Calculations on a Co_Nb center in Cu₃NbSe₂S₂ in Cmm2 (defect formation energy minimized over growth conditions) with r2SCAN with HSE06 band edges yield a formation energy with Fermi level at valence band top (charge +1) of 0.51 eV, a formation energy with Fermi level at valence band top (charge 0) of 0.83 eV, a formation energy with Fermi level at valence band top (charge -1) of 1.93 eV, a formation energy with Fermi level at valence band top (charge -2) of 4.12 eV and a formation energy with Fermi level at valence band top (charge -3) of 7.03 eV.

Calculations on the (100) Sr₃NF₃ surface in Pm3̄m (outermost layer Sr₂NF, subsurface SrF₂, from the bulk band edges) with DFT-HSE06 yield an electron affinity of 0.32 eV.

With DFT-r2SCAN, we obtain for the (100) VSbO₅ surface in C2/c (outermost layer O, subsurface O and VSbO) a filled surface states above valence top of 0.14 eV and a tensile surface stress averaged over directions of 0.5 N/m.

With DFT-r2SCAN, we obtain for the (110) surface of GdFe4Al8 in I4/mmm (ending in half a plane of Fe over 2 Al) a tensile surface stress averaged over directions of 0.6 N/m.

Calculations on the (114) surface of Ca3Ag4Ge4 in Immm (ending in Ag over Ge) with DFT-r2SCAN yield a tensile surface stress averaged over directions of 0.4 N/m.

Calculations on Mg on Si's site next to interstitial O in β-Si3N4 in P63/m with DFT-HSE06 (remark: Mg_Si–O_i(+1) can rearrange into a lower defect; Mg_Si–O_i(0) can rearrange into a lower defect; Mg_Si–O_i can rearrange into a lower defect) yield a transition level above valence band (+1/0) of 0.30 eV and a transition level below conduction band (+1/0) of 5.47 eV.

Calculations on C on Sb's site in InAl2Sb3 in Cc (site 4a at 0.13 0.26 0.87, in the growth that favours it most) with r2SCAN+rVV10 with HSE06 band edges yield a formation energy with Fermi level at valence band top (charge 0) of 2.52 eV and a formation energy with Fermi level at valence band top (charge -1) of 2.55 eV.

With r2SCAN+rVV10, we obtain for the (0001) CsYbS₂ surface in R3̄m (outermost layer half a plane of Cs, subsurface S) a work function of 1.51 eV.

Calculations on the (100) surface of HgCdSe2 in Pmn21 (ending in HgCdSe2 over HgCdSe2) with r2SCAN+rVV10 yield an outer atoms move out from slab middle (Hg) of -0.49 Å, an outer atoms move out from slab middle (Cd) of -0.57 Å and an outer atoms move out from slab middle (Se) of 0.18 Å.

Calculations on MnW2Cl10 in C2/c with r2SCAN+U+rVV10 yield an energy above hull of 15 meV/atom and a density of 4.01 g/cm³.

Calculations on the (001) surface of orthorhombic CaTiO3 in Pnma (ending in 2 O over O, from the bulk band edges) with DFT-HSE06 yield an electron affinity of 3.29 eV.

Calculations on the (110) Y₅Mg₂₄ surface in I4̄3m (outermost layer 2 Mg, subsurface YMg₂) with DFT-r2SCAN yield a work function of 3.45 eV.

Calculations on a Fe_Nb center in GaNbO₄ in C2/m with r2SCAN with HSE06 band edges yield an emission width at 300 K (hole capture at charge -2) of 0.62 eV.

Calculations on FeCH₃PO₃·H₂O in P2₁ with r2SCAN+rVV10 yield a calculated layer band gap of 1.37 eV and a calculated layer least direct gap of 1.38 eV.

With DFT-r2SCAN, we obtain for the Vac_Ga-Sn_Ga associate in GaN a binding energy (positive if they attract) (Sn_Ga(+1) + v_Ga(0) → Sn_Ga–v_Ga(+1)) of 0.21 eV, a binding energy (positive if they attract) (Sn_Ga(+1) + v_Ga(-1) → Sn_Ga–v_Ga(0)) of 0.82 eV, a binding energy (positive if they attract) (Sn_Ga(+1) + v_Ga(-2) → Sn_Ga–v_Ga(-1)) of 1.16 eV and a binding energy (positive if they attract) (Sn_Ga(+1) + v_Ga(-3) → Sn_Ga–v_Ga(-2)) of 1.46 eV.

With r2SCAN+rVV10 with HSE06 band edges, we obtain for a F_Se center in Ag₂CdSiTeSe₃ in Cm (2a position (0.85, 0, 0.7), optimal growth conditions for forming this defect) a formation energy with Fermi level at valence band top (charge +1) of 0.66 eV, a formation energy with Fermi level at valence band top (charge 0) of 1.86 eV and a formation energy with Fermi level at valence band top (charge -1) of 3.20 eV.

Calculations on a small electron polaron in AgNb₃O₈ in Ibam with DFT-r2SCAN (remark: no self-trapped carrier was found) yield a trapping energy of 0.00 eV.

Calculations on the (110) tau-Co₂₃B₆ surface (outermost layer Co₉B₂, subsurface Co) with DFT-r2SCAN yield a work function of 4.60 eV.

Calculations on a self-trapped hole (STH) in W₂MoSe₂S₄ in P6̄m2 with r2SCAN+rVV10 (remark: no self-trapped carrier was found) yield a trapping energy of 0.00 eV.

With r2SCAN with HSE06 band edges, we obtain for an Oᵢ center in Ga₂GeO₅ in Cmcm a unpaired electrons (charge +3) of 1, a unpaired electrons (charge +1) of 1, a unpaired electrons (charge 0) of 0.00 and a unpaired electrons (charge -2) of 0.00.

Calculations on a Va_O⁰ center in β-Mg₂V₂O₇ (2i site at (0.32, 0.26, 0.23), O-rich conditions) with DFT-r2SCAN yield a unrelaxed formation energy of 5.17 eV and a change of net moment of 2 μB.

Calculations on a Vac_O⁰ center in LaYO₃ in Ibca (16f (0.13, 0.1, 0.85), under oxygen-rich growth conditions) with DFT-r2SCAN yield a formation energy of 6.78 eV.

With DFT-r2SCAN, we obtain for SrZnO₂ in Pnma a nearest neighbours (Zn–O) of 1.94 Å and a nearest neighbours (Sr–O) of 2.57 Å.

With DFT-r2SCAN, we obtain for a Vac_Zr⁰ center in Zr₃GeO in Cmcm (8f (0, 0.36, 0.05), under zirconium-rich growth conditions) a unrelaxed formation energy of 2.72 eV and a change of net moment of 0.0 μB.

Calculations on Dy on Au's site in Au3NbTe4 in P-43m (in the growth that favours it most) with r2SCAN+rVV10 with HSE06 band edges yield a formation energy with Fermi level in mid gap of 2.74 eV.

With r2SCAN+U, we obtain for FeP3O11 in C2/c an energy above hull of 129 meV/atom and a density of 2.69 g/cm³.

Calculations on one molybdenum and one tungsten atom with their lattice sites swapped in WMoS₄ in P6̄m2 (charge: 0) with r2SCAN+rVV10 yield an energy to exchange two nearby atoms of -0.04 eV.

Calculations on the (201) melilite-type Y₂Be₂GeO₇ surface (outermost layer 2 O, subsurface O, from the bulk band edges) with DFT-HSE06 yield an ionization energy of 7.57 eV.

Calculations on the (111) surface of Co2TiGa in Fm-3m (ending in half a plane of Ti over Co) with DFT-r2SCAN yield a surface energy of 2.80 J/m2.

Calculations on the (101) Nb₄Co₄Si₇ surface in I4/mmm (outermost layer Si (out of NbSi₃), subsurface Si, 2 Nb, 2 Co (out of Co₂Si) and 2 Si) with DFT-r2SCAN yield a work function of 4.66 eV.

Calculations on a Vac_P center in BeZnSi₂P₄ in I4̄ (defect formation energy minimized over growth conditions) with r2SCAN with HSE06 band edges yield a formation energy with Fermi level in mid gap of 2.54 eV.

With r2SCAN with HSE06 band edges, we obtain for a Sn_Bi center in high-temperature monoclinic BiPO₄ (remark: further charges may be stable) a transition level above valence band (+1/-1) of 2.37 eV and a transition level below conduction band (+1/-1) of 2.92 eV.